Simulation summary

Q: What does r2SCAN meta-GGA give for rhombohedral Mg$_{2}$InOsO$_{6}$ (magnesium indium osmium oxide) (No. 146)?
A: The m$_{e}$* (DOS) is 2.1 m₀, the effective density of states at the conduction band edge at 300 K is 7.6e+19 per cm³, the energy of the next same-spin conduction band above the lowest conduction band is 0.26 eV, the hole mass is 5.7 m₀, the hole density-of-states effective mass is 6.2 m₀ and the effective density of states for holes at T = 300 K is 3.8e+20 per cm³.

Q: What does r2SCAN meta-GGA give for trigonal RbKCuF$_{6}$ (rubidium potassium copper fluoride) (No. 149)?
A: The average Bader charge of Rb is 0.94 e, the average Bader charge of K is 0.90 e, the average Bader charge of Cu is 1.84 e and the average Bader charge of F is -0.61 e.

Q: What does r²SCAN+rVV10 give for CsLiSrBr4 (P21/m)?
A: The average Bader charge of Cs is 0.86 e, the average Bader charge of Li is 0.88 e, the average Bader charge of Sr is 1.60 e and the average Bader charge of Br is -0.84 e.

Task: estimate the r2SCAN meta-GGA result for triclinic Pd$_{13}$Te$_{2}$ (palladium telluride) (No. 2).
Answer: theoretical band gap with SOC 0.00 eV

Task: estimate the r2SCAN meta-GGA result for orthorhombic Mg$_{2}$Pt$_{5}$In intermetallic (No. 55).
Answer: real dielectric function ε$_{1}$(633 nm) -13 and imaginary permittivity ε″ at 633 nm 34

Task: estimate the r2SCAN meta-GGA result for monoclinic SrPd$_{2}$P$_{3}$ (strontium palladium phosphide) (No. 14).
Answer: theoretical energy gap 0.29 eV

Task: estimate the r²SCAN+rVV10 result for triclinic C$_{14}$H$_{15}$ClN$_{4}$O (No. 2).
Answer: energy separation between the two highest valence bands 0.01 eV

Q: What does r2SCAN meta-GGA give for tetragonal La$_{2}$Ir$_{3}$PtSb$_{4}$ (lanthanum iridium platinum antimonide) (No. 115)?
A: The density of states at the Fermi level is 0.58 per eV per atom.